Simulation summary

CdMgO2 (R-3m), biaxially strained by +0.8% in the (0001) plane / PBEsol+D3(BJ) / calculated min. direct gap: 1.922 eV